Calculated properties

Compound & Space group & System & Method & Remark & Result \\
\hline
SiBr$_{4}$(ads) on a-Al$_{2}$O$_{3}$, OH site density 7.2 /nm² & - & undissociated, 0.90 molecules/nm² & r2SCAN+rVV10 & one small patch, and a learned potential made the glass; the surface is metastable, as it has a lower form; at best metastable, as a reacted form is lower in r2SCAN+rVV10 & min. d(Si–O), adsorbate Si to surface O 1.71 Å; shortest O-H···Br hydrogen bond length, from surface H to acceptor Br 2.27 Å; largest change in d(Br–Si) from the free to the adsorbed molecule 0.277 Å \\
alpha-quartz SiO$_{2}$ & P3$_{2}$21, trigonal & C dopant on an O site paired with H at an interstitial site, most stable configuration of each charge state & HSE06 & not checked against measurements & relaxation volume of the defect with charge -1, electron chemical potential at the VBM 14.0 Å³; V$_{rel}$ (q = -1, E$_{F}$ = CBM) -2.8 Å³; slope of defect formation energy vs. (001) biaxial tensile strain, charge state -1, Fermi level at VBM -65 meV/%; rate of change of the formation energy with uniaxial-stress tensile strain along [100], q = -1, Fermi energy at the valence band edge, lowest value over orientations -49 meV/%; upper limit over orientations of the formation energy vs. tensile strain slope, uniaxial stress along [100], charge -1, Fermi energy at the valence band edge -22 meV/% \\
the gas-phase dissociative ionization e⁻ + AlCpMe2 → AlCpMe + CH3⁺ + 2 e⁻ & - & - & CCSD(T)//ωB97X-D3(BJ) & not checked against measurements & thermodynamic threshold energy at 0 K 13.10 eV \\
c-BAs & - & Si dopant on a B site, most stable configuration of each charge state & HSE06 & not checked against measurements & isotropic elastic dipole in charge state +1 with the Fermi level at the VBM (positive for lattice expansion) 12.7 eV \\